DFT results

r²SCAN predicts that Ca at the Σ7 (321)[-111] symmetric tilt grain boundary in bcc Mo (one solute atom per 0.93 nm²) (remark: not checked against measurements) has a free-surface segregation energy from a substitutional site in bulk Mo (negative if bound) (solute at its most stable site on either fracture surface) of -4.47 eV.